Computed values

compound, system, theory, remark, result
gaseous CF3CF2CH3⁻, "doublet, much stretched, anion of: 1,1,1,2,2-pentafluoropropane", ωB97X-D3(BJ), the ion is at best metastable, minimum Hirshfeld charge on a single F atom -0.59 e; highest Hirshfeld charge on any F atom -0.10 e; lowest integrated spin density on a single F atom (Hirshfeld partitioning) 0.01; most positive spin population of an individual fluorine atom from Hirshfeld analysis 0.20
gaseous C2F5Br⁺, "doublet, cation of: bromopentafluoroethane", ωB97X-D3(BJ), -, minimum Hirshfeld charge on a single F atom -0.03 e; highest Hirshfeld charge on any F atom 0.04 e; Hirshfeld net atomic charge on each carbon 0.22 e; Hirshfeld charge on Br 0.54 e; lowest integrated spin density on a single F atom (Hirshfeld partitioning) 0.00; most positive spin population of an individual fluorine atom from Hirshfeld analysis 0.01